Simulation summary

## (111)-oriented silicon in which every top surface atom carries one F atom, etch step (*Si)3SiF + H2O(g) → (*Si)2SiF(OH) + *SiH (H2O breaking the Si-Si back bond), 1.15 nm² cell
r2SCAN+rVV10 results
zero-point correction to the activation barrier (from the adsorbed state): -0.12 eV
zero-point correction to the transition-state energy (relative to the separated reactants): -0.06 eV
zero-point correction to the adsorption energy before reaction: 0.06 eV
zero-point correction to the reaction energy (from the separated reactants to the product): 0.02 eV

## H-passivated Si(001)-(2×1), reaction Ge (second layer) + Si (top layer) → Ge (top layer) + Si (second layer) (direct exchange between the top two layers; the two bonded atoms swap places directly, with no adatom or vacancy to help), 2.36 nm² cell
r2SCAN+rVV10 results
remark: a bare dimer is flat rather than buckled in some state
zero-point correction to the activation barrier: -0.09 eV
zero-point correction to the reaction energy: -0.01 eV

## hydrogen-covered silicon (001)-2×1 surface with a single subsurface carbon atom immediately under the reacting site, reaction SiH4(g) + H* → SiH3* + H2(g) (exchange with a surface group; the molecule's Si atom gives one of its own H atoms to the leaving group, and takes the surface's) at a surface Si atom, 2.36 nm² cell
r2SCAN+rVV10 results
zero-point correction to the activation barrier (from the adsorbed state): -0.12 eV
zero-point correction to the transition-state energy (relative to the separated reactants): -0.08 eV
zero-point correction to the adsorption energy before reaction: 0.04 eV
zero-point correction to the reaction energy (from the separated reactants to the separated products): -0.10 eV

## clean Si(001)-2×1, with its top layer of Ge, reaction Pb (adatom) + Ge (top layer) → Pb (top layer) + Ge (adatom) (an adatom's exchange into the top layer), 2.36 nm² cell
r2SCAN+rVV10 results
remark: a structure isn't fully relaxed; its electronic state is in doubt
zero-point correction to the activation barrier: -0.02 eV

## otherwise H-terminated Ge(001)-(2×1), reaction PH2C(CH3)3(g) → PHC(CH3)3* + H* (dissociative adsorption) at the two atoms of one dimer (bare Ge and bare Ge), 2.56 nm² cell
r2SCAN+rVV10 results
zero-point correction to the activation barrier (from the adsorbed state): -0.11 eV
zero-point correction to the transition-state energy (relative to the separated reactants): -0.07 eV
zero-point correction to the adsorption energy before reaction: 0.04 eV
zero-point correction to the reaction energy (from the separated reactants to the product): -0.01 eV

## Ir(111) bearing 1.0 terrace F per nm², etch step *IrF3 + *F → IrF4(g) (the Ir is an adatom, and takes F from the terrace), 1.02 nm² cell
r2SCAN+rVV10 results
remark: a structure isn't fully relaxed
zero-point correction to the activation barrier: -0.02 eV

## α-cristobalite SiO2(101) with 4.9 F per nm², etch step (*O)2SiF2 + CH3F(g) → (*O)SiF3 + *OCH3 (CH3F breaking the Si-O back bond; once the site has reacted with 1 HF), 1.63 nm² cell
r2SCAN+rVV10 results
zero-point correction to the activation barrier (from the adsorbed state): -0.04 eV
zero-point correction to the transition-state energy (relative to the separated reactants): -0.01 eV
zero-point correction to the adsorption energy before reaction: 0.03 eV
zero-point correction to the reaction energy (from the separated reactants to the product): 0.07 eV

## AlN(10-10), outermost Al atoms each bonded to one NH2, outermost N atoms each bonded to one H, reaction N-H* + SiH3(NiPr2) → N-SiH3* + HNiPr2 (first ligand exchange), 0.93 nm² cell
r2SCAN+rVV10 results
zero-point correction to the activation barrier (from the adsorbed state): -0.05 eV
zero-point correction to the transition-state energy (relative to the separated reactants): -0.04 eV
zero-point correction to the adsorption energy before reaction: 0.01 eV
zero-point correction to the reaction energy (from the separated reactants to the separated products): 0.02 eV

## hydroxylated monoclinic ZrO2(001), with 7.5 bridging OH per nm², reaction O-H* + O-Hf(NEtMe)3* → (O)2Hf(NEtMe)2* + HNEtMe (later ligand exchange; following O-H* + Hf(NEtMe)4 → O-Hf(NEtMe)3* + HNEtMe; the grafted Hf is bonded to two O and one OH of the surface), 1.07 nm² cell
r2SCAN+rVV10 results
zero-point correction to the activation barrier: -0.09 eV
zero-point correction to the reaction energy (to the separated products): 0.03 eV

## InP(100)-(2×2), ending in P dimers with one H each, etch step *PH + HBr(g) → Br (on 2 In) + *PH-H (HBr splitting its H-Br bond), 1.39 nm² cell
r2SCAN+rVV10 results
zero-point correction to the activation barrier (from the adsorbed state): -0.04 eV
zero-point correction to the transition-state energy (relative to the separated reactants): -0.03 eV
zero-point correction to the adsorption energy before reaction: 0.01 eV
zero-point correction to the reaction energy (from the separated reactants to the product): 0.07 eV

## otherwise clean Si0.25Ge0.75(001)-(2×1) strained to the Si lattice constant (−3.0%), reaction H* + H* → H2(g) (recombinative desorption) at neighbouring atoms of two dimers in one row (Si-H and Si-H), 2.36 nm² cell
r2SCAN+rVV10 results
remark: one random arrangement of the alloy
zero-point correction to the activation barrier: -0.10 eV

## Al(111) bearing 3.6 terrace F per nm², etch step *AlF + *F → AlF2(g) (the Al is an adatom, and takes F from the terrace), 1.10 nm² cell
r2SCAN+rVV10 results
remark: the saddle may be that of another motion
zero-point correction to the activation barrier: -0.01 eV